Relaxed structures from a DFT study of these cases:
- a layer of atomic O on the Si-terminated Mo3Si(110) surface; 10.3 O atoms/nm²
- subsurface interstitial O under the Si-terminated Mo3Si(110) surface
- inward diffusion of O at the Si-terminated Mo3Si(110) surface
- outward diffusion of O at the Si-terminated Mo3Si(110) surface
- the transition state for diffusion of O into the Si-terminated Mo3Si(110) surface

They can include metastable forms, forms that only their symmetry keeps from distorting, and reference structures, such as a clean host or a free molecule. Many lattices were held, and may come from another functional. Learned potentials proposed many of the starting structures, and made any amorphous part.

A slab (36 Mo, 7 O and 16 Si atoms), relaxed in rev-vdW-DF2 with the first 16 atoms held:
59
Lattice="8.4742 0 0 -2.8247 7.9895 0 0 0 23.9" pbc="T T F"
Si 0 0 5.5
Si 4.237 0 5.5
Si -1.412 3.995 5.5
Si 2.825 3.995 5.5
Mo 6.356 1.498 6.365
Mo 0.706 2.497 6.365
Mo 0.706 5.493 6.365
Mo 3.531 6.491 6.365
Mo 2.119 0 7.23
Mo 3.531 1.997 7.23
Mo 4.943 3.995 7.23
Mo -2.119 5.992 7.23
Mo 7.768 0.499 8.095
Mo -0.706 3.495 8.095
Mo 2.119 4.494 8.095
Mo 2.119 7.49 8.095
Si 1.407 2.001 8.938
Si 5.651 1.992 8.918
Si 0.006 5.989 8.932
Si 4.234 5.996 8.92
Mo 3.515 0.514 9.84
Mo 3.529 3.484 9.835
Mo 6.335 4.499 9.827
Mo -2.093 7.482 9.839
Mo -0.703 2.004 10.665
Mo 0.71 4.003 10.692
Mo 2.128 5.998 10.671
Mo 3.54 7.988 10.657
Mo 4.951 2.475 11.504
Mo 4.919 5.483 11.521
Mo -0.673 6.47 11.541
Mo 2.098 1.521 11.578
Si 0.025 0.051 12.411
Si -1.385 3.961 12.421
Si 1.418 7.951 12.422
Si 2.789 3.995 12.456
Mo 6.392 1.465 13.214
Mo 3.494 6.55 13.292
Mo 0.621 2.551 13.366
Mo 0.797 5.474 13.365
Mo 6.292 6.002 13.909
Mo 3.523 1.876 14.037
Mo 4.878 3.933 14.055
Mo -0.627 7.837 14.27
Mo 7.875 0.377 15.056
Mo -1.193 3.746 15.122
Mo 2.311 4.459 15.186
Mo 2.319 7.507 15.22
O 0.158 2.229 15.387
Si 5.536 1.988 15.664
Si 4.607 5.953 15.727
Si 0.084 5.953 15.837
Si 1.82 1.928 15.937
O 1.303 0.346 16.238
O 4.158 4.47 16.224
O 1.594 6.063 16.569
O 4.051 7.266 16.588
O -0.896 4.908 16.691
O 1.914 3.267 16.835

A slab (36 Mo, 7 O and 16 Si atoms), relaxed in rev-vdW-DF2 with the first 16 atoms held:
59
Lattice="8.4742 0 0 -2.8247 7.9895 0 0 0 23.9" pbc="T T F"
Si 0 0 5.5
Si 4.237 0 5.5
Si -1.412 3.995 5.5
Si 2.825 3.995 5.5
Mo 6.356 1.498 6.365
Mo 0.706 2.497 6.365
Mo 0.706 5.493 6.365
Mo 3.531 6.491 6.365
Mo 2.119 0 7.23
Mo 3.531 1.997 7.23
Mo 4.943 3.995 7.23
Mo -2.119 5.992 7.23
Mo 7.768 0.499 8.095
Mo -0.706 3.495 8.095
Mo 2.119 4.494 8.095
Mo 2.119 7.49 8.095
Si 1.405 2 8.931
Si 5.652 1.993 8.918
Si 0.006 5.988 8.937
Si 4.233 5.995 8.922
Mo 3.507 0.515 9.837
Mo 3.533 3.482 9.832
Mo 6.332 4.506 9.818
Mo -2.094 7.475 9.83
Mo 6.362 0.002 10.653
Mo -0.7 2.001 10.672
Mo 0.714 3.998 10.698
Mo 2.126 6 10.664
Mo 4.971 2.481 11.513
Mo 4.93 5.483 11.533
Mo 2.083 1.518 11.566
Mo -0.699 6.471 11.56
Si 0.002 0.014 12.406
Si -1.383 3.971 12.413
Si 2.794 3.992 12.426
Si 1.432 7.97 12.388
Mo 6.41 1.461 13.239
Mo 0.809 5.463 13.333
Mo 3.462 6.539 13.281
Mo 0.647 2.537 13.418
Mo 3.536 1.924 14.014
Mo 6.319 5.979 14.015
Mo 4.845 3.975 14.054
Mo -0.635 7.927 14.112
Mo 7.968 0.37 14.981
Mo -1.155 3.648 15.011
Mo 2.294 4.462 15.225
Mo 2.22 7.569 15.184
O 0.173 2.216 15.553
Si 5.509 2.036 15.676
Si 0.097 6.023 15.663
Si 4.373 6.098 15.665
Si 1.86 1.901 15.937
O 1.403 0.28 16.154
O 4.193 4.57 16.201
O -1.353 5.355 16.162
O 1.433 6.152 16.63
O 3.946 7.416 16.588
O 2.036 3.223 16.861

A slab (36 Mo, 7 O and 16 Si atoms), relaxed in rev-vdW-DF2 with the first 16 atoms held:
59
Lattice="8.4742 0 0 -2.8247 7.9895 0 0 0 23.9" pbc="T T F"
Si 0 0 5.5
Si 4.237 0 5.5
Si -1.412 3.995 5.5
Si 2.825 3.995 5.5
Mo 6.356 1.498 6.365
Mo 0.706 2.497 6.365
Mo 0.706 5.493 6.365
Mo 3.531 6.491 6.365
Mo 2.119 0 7.23
Mo 3.531 1.997 7.23
Mo 4.943 3.995 7.23
Mo -2.119 5.992 7.23
Mo 7.768 0.499 8.095
Mo -0.706 3.495 8.095
Mo 2.119 4.494 8.095
Mo 2.119 7.49 8.095
Si 1.416 1.995 8.932
Si 5.662 1.988 8.929
Si 0.004 5.981 8.933
Si 4.236 5.989 8.922
Mo 3.521 0.512 9.831
Mo 3.54 3.476 9.834
Mo 6.326 4.497 9.849
Mo -2.106 7.494 9.823
Mo 0.766 3.987 10.641
Mo -0.676 1.987 10.668
Mo 2.137 5.988 10.673
Mo 3.548 7.979 10.681
Mo 4.878 2.407 11.527
Mo 4.886 5.487 11.544
Mo -0.668 6.587 11.498
Mo 2.113 1.482 11.577
Si 6.897 3.644 12.36
Si 0.02 0.025 12.466
Si 2.831 3.966 12.481
Si 1.425 7.91 12.465
O -0.871 5.099 12.816
Mo 6.398 1.387 13.281
Mo 0.687 2.517 13.371
Mo 3.542 6.539 13.38
Mo 0.975 5.499 13.485
Mo 6.212 5.926 14.039
Mo 3.563 1.85 14.135
Mo 4.877 3.901 14.178
Mo -0.669 7.853 14.29
Mo 7.814 0.424 15.142
Mo -0.753 3.39 15.309
Mo 2.22 4.427 15.28
Mo 2.282 7.471 15.308
Si 1.582 1.948 15.745
Si 5.687 1.945 15.705
Si 4.566 5.948 15.875
Si 0.033 5.994 15.859
O 1.154 0.43 16.271
O 4.08 4.44 16.309
O -1.044 4.975 16.566
O 1.05 3.22 16.662
O 1.518 6.025 16.658
O 3.969 7.26 16.701

A slab (36 Mo, 7 O and 16 Si atoms), relaxed in rev-vdW-DF2 with the first 16 atoms held:
59
Lattice="8.4742 0 0 -2.8247 7.9895 0 0 0 23.9" pbc="T T F"
Si 0 0 5.5
Si 4.237 0 5.5
Si -1.412 3.995 5.5
Si 2.825 3.995 5.5
Mo 6.356 1.498 6.365
Mo 0.706 2.497 6.365
Mo 0.706 5.493 6.365
Mo 3.531 6.491 6.365
Mo 2.119 0 7.23
Mo 3.531 1.997 7.23
Mo 4.943 3.995 7.23
Mo -2.119 5.992 7.23
Mo 7.768 0.499 8.095
Mo -0.706 3.495 8.095
Mo 2.119 4.494 8.095
Mo 2.119 7.49 8.095
Si 1.412 1.994 8.935
Si 5.649 1.985 8.93
Si 0.006 5.99 8.925
Si 4.215 6.005 8.924
Mo 3.51 0.504 9.846
Mo 3.531 3.478 9.838
Mo 6.299 4.523 9.769
Mo -2.103 7.476 9.85
Mo 6.378 0.002 10.672
Mo -0.682 1.996 10.682
Mo 0.711 4.021 10.66
Mo 2.128 6.007 10.689
Mo 4.933 2.447 11.535
Mo -0.672 6.505 11.533
Mo 2.095 1.51 11.582
Mo 4.928 5.491 11.551
Si 6.922 3.925 12.165
Si 2.836 3.995 12.422
Si 1.447 7.983 12.447
Si 0.017 0.01 12.474
Mo 6.425 1.457 13.29
Mo 0.668 2.563 13.349
Mo 0.873 5.535 13.31
Mo 3.536 6.548 13.34
O -0.786 4.285 13.696
Mo 3.498 1.889 14.109
Mo 6.267 5.889 14.134
Mo 4.809 3.89 14.17
Mo -0.714 7.864 14.184
Mo 7.799 0.431 15.152
Mo 2.159 4.481 15.194
Mo 2.262 7.517 15.239
Mo -0.722 3.187 15.441
Si 5.6 1.962 15.711
Si 0.06 6.082 15.746
Si 1.613 1.937 15.751
Si 4.413 5.944 15.764
O 1.156 0.413 16.243
O -1.235 5.156 16.183
O 4.01 4.443 16.299
O 1.468 6.03 16.631
O 0.974 3.178 16.685
O 3.963 7.276 16.651

A slab (36 Mo, 7 O and 16 Si atoms), relaxed in rev-vdW-DF2 with the first 16 atoms held:
59
Lattice="8.4742 0 0 -2.8247 7.9895 0 0 0 23.9" pbc="T T F"
Si 0 0 5.5
Si 4.237 0 5.5
Si -1.412 3.995 5.5
Si 2.825 3.995 5.5
Mo 6.356 1.498 6.365
Mo 0.706 2.497 6.365
Mo 0.706 5.493 6.365
Mo 3.531 6.491 6.365
Mo 2.119 0 7.23
Mo 3.531 1.997 7.23
Mo 4.943 3.995 7.23
Mo -2.119 5.992 7.23
Mo 7.768 0.499 8.095
Mo -0.706 3.495 8.095
Mo 2.119 4.494 8.095
Mo 2.119 7.49 8.095
Si 1.419 1.97 8.921
Si 5.642 1.992 8.925
Si -0.007 5.993 8.925
Si 4.23 5.993 8.944
Mo 3.524 3.477 9.843
Mo 6.301 4.496 9.828
Mo 3.501 0.498 9.867
Mo -2.103 7.473 9.869
Mo 0.743 3.949 10.54
Mo 7.772 1.975 10.644
Mo 6.355 0.002 10.692
Mo 2.143 5.992 10.682
Mo 4.906 2.445 11.528
Mo -0.665 6.499 11.547
Mo 2.091 1.5 11.601
Mo 4.926 5.511 11.596
O -0.209 4.482 12.281
Si 0.005 0.009 12.503
Si 2.841 4.028 12.459
Si 1.403 7.973 12.463
Si 6.682 3.912 12.607
Mo 6.384 1.487 13.289
Mo 0.638 2.62 13.326
Mo 3.492 6.605 13.408
Mo 0.962 5.615 13.517
Mo 3.503 1.956 14.128
Mo 6.332 5.956 14.233
Mo -0.737 7.965 14.247
Mo 4.765 3.969 14.258
Mo 7.796 0.518 15.132
Mo -0.857 3.497 15.231
Mo 2.154 4.53 15.349
Mo 2.225 7.618 15.346
Si 5.639 2.039 15.725
Si 1.475 2.092 15.703
Si 4.389 6.057 15.805
Si 0.051 6.152 15.801
O 1.12 0.569 16.262
O -1.293 5.288 16.269
O 4.025 4.563 16.389
O 0.866 3.34 16.639
O 1.43 6.151 16.742
O 3.965 7.395 16.697
